| Formula | Space group | System | Functional | Remark | Result |
|---|---|---|---|---|---|
| TiSe | P63/mmc | - | rev-vdW-DF2 | - | N(E) within ~0.2 eV of EF 0.584 states/eV per atom; mean magnitude of the group velocity on the Fermi surface 2.653 10⁵ m/s |
| CoFe intermetallic | R-3m, no. 166 | (11-20)-oriented surface, d_slab = 7.6 Å | LDA | - | N(E) within ~0.2 eV of EF 1.288 states/eV per atom; electron spin polarization in an energy window around EF -59.17 %; largest on-site spin moment 2.801 Bohr magnetons |
| Li2AgSn2 intermetallic | I41/amd, no. 141 | (001)-oriented surface, d_slab = 9.9 Å | PBE | - | N(E) within ~0.2 eV of EF 0.521 states/eV per atom |
| Pd | Fm-3m | (001) surface, 9.8 Å film | revPBE | - | N(E) within ~0.2 eV of EF 2.113 states/eV per atom |
| lead tin selenide PbSnSe3 | P3m1, no. 156 | free-standing 2D crystal, 1L | LDA | - | N(E) within ~0.2 eV of EF 0.363 states/eV per atom |
| titanium niobium carbide TiNbC2 | R-3m, no. 166 | (11-20)-oriented surface, d_slab = 7.7 Å | PBE | - | N(E) within ~0.2 eV of EF 0.334 states/eV per atom |
| Fe (001) surface | Fm-3m, no. 225 | d_slab = 3.4 Å | PBE | - | N(E) within ~0.2 eV of EF 0.851 states/eV per atom; electron spin polarization in an energy window around EF -38.10 %; largest on-site spin moment 2.616 Bohr magnetons |
| NbMoS2Se2 | Pm | sheet, 2 layers | r2SCAN | - | N(E) within ~0.2 eV of EF 0.406 states/eV per atom |
| Fe3Ge | - | (111) film, about 8 Å thick, with Os for the outermost Fe | PBE | - | N(E) within ~0.2 eV of EF 1.132 states/eV per atom; electron spin polarization in an energy window around EF -23.65 %; largest on-site spin moment 2.176 Bohr magnetons |
| indium antimonide InSb | - | film, in (100) orientation,, thickness ≈ 12 Å, As substituted for the outermost Sb | r2SCAN | - | N(E) within ~0.2 eV of EF 0.394 states/eV per atom |
| bismuth vanadium carbide BiVC2 | P3m1, no. 156 | - | vdW-DF-C09 | - | N(E) within ~0.2 eV of EF 0.484 states/eV per atom |
| barium nickel sulfide BaNiS2 | P4/nmm, no. 129 | - | r2SCAN | - | N(E) within ~0.2 eV of EF 0.378 states/eV per atom |
| hafnium cobalt nickel silicide HfCoNiSi2 | I-4m2, no. 119 | (100)-oriented surface, d_slab = 3.7 Å | PBEsol | - | N(E) within ~0.2 eV of EF 0.578 states/eV per atom |
| TiAl2 intermetallic | - | film, in (010) orientation,, thickness ≈ 12 Å | PBE | - | N(E) within ~0.2 eV of EF 0.485 states/eV per atom |
| NiCu4 intermetallic | C2/m, no. 12 | (001)-oriented surface, d_slab = 16.3 Å | PBE | - | N(E) within ~0.2 eV of EF 0.473 states/eV per atom |
| TaW intermetallic | Cmmm, no. 65 | (010)-oriented surface, d_slab = 11.5 Å | r2SCAN | - | N(E) within ~0.2 eV of EF 0.779 states/eV per atom |
| α-ZrSi (010) surface | Pnma, no. 62 | d_slab = 7.5 Å | PW91 | - | N(E) within ~0.2 eV of EF 0.470 states/eV per atom |
| Ru | - | film, in (0001) orientation,, thickness ≈ 8 Å, Ir substituted for the outermost Ru | vdW-DF | - | N(E) within ~0.2 eV of EF 0.906 states/eV per atom |
| Ru2PtNi intermetallic | Cm, no. 8 | (010)-oriented surface, d_slab = 8.0 Å | r2SCAN | - | N(E) within ~0.2 eV of EF 1.432 states/eV per atom |
| nickel sulfide Ni3S2 | - | film, in (10-11) orientation,, thickness ≈ 12 Å | revPBE | - | N(E) within ~0.2 eV of EF 0.530 states/eV per atom |
| AgPb intermetallic | Pm-3m, no. 221 | - | WC | - | N(E) within ~0.2 eV of EF 0.375 states/eV per atom; mean magnitude of the group velocity on the Fermi surface 10.73 10⁵ m/s |
| Cr2CN | P-3m1 | - | PBE | doubtful | N(E) within ~0.2 eV of EF 0.849 states/eV per atom; largest on-site spin moment 1.183 Bohr magnetons |
| tantalum tungsten selenide TaWSe4 | C2/m, no. 12 | free-standing 2D crystal, number of layers: 2 | rVV10 | - | N(E) within ~0.2 eV of EF 0.560 states/eV per atom |
| tungsten cobalt boride W2CoB2 | Immm, no. 71 | (100)-oriented surface, d_slab = 4.7 Å | PBEsol | - | N(E) within ~0.2 eV of EF 0.835 states/eV per atom |
| NaTl-type LiAl (110) surface | - | d_slab = 4.5 Å | r2SCAN+D3(BJ) | doubtful | N(E) within ~0.2 eV of EF 0.308 states/eV per atom |
| PtPdGeSi (100) surface | Pmn21, no. 31 | d_slab = 7.2 Å | PBEsol | - | N(E) within ~0.2 eV of EF 0.395 states/eV per atom |
| Li3Ga2 intermetallic | R-3m, no. 166 | - | LDA | - | N(E) within ~0.2 eV of EF 0.184 states/eV per atom |
| Ni3CuSn2 intermetallic | P-6m2, no. 187 | (11-20)-oriented surface, d_slab = 4.3 Å | r2SCAN | doubtful | N(E) within ~0.2 eV of EF 0.703 states/eV per atom |
| Cr | - | (111) film, about 11 Å thick, with Fe for the outermost Cr | r2SCAN | doubtful | N(E) within ~0.2 eV of EF 0.823 states/eV per atom; electron spin polarization in an energy window around EF -12.77 %; largest on-site spin moment 2.603 Bohr magnetons |
| ScTaAl2 intermetallic | Pmn21, no. 31 | (100)-oriented surface, d_slab = 3.8 Å | PBEsol | - | N(E) within ~0.2 eV of EF 1.136 states/eV per atom |
| Fe2PtNi intermetallic | Pmmm, no. 47 | (110)-oriented surface, d_slab = 6.4 Å | PBEsol | - | N(E) within ~0.2 eV of EF 0.898 states/eV per atom; electron spin polarization in an energy window around EF -60.48 %; largest on-site spin moment 2.835 Bohr magnetons |
| AgIn intermetallic | P3m1, no. 156 | (11-20)-oriented surface, d_slab = 6.2 Å | rSCAN | doubtful | N(E) within ~0.2 eV of EF 0.249 states/eV per atom |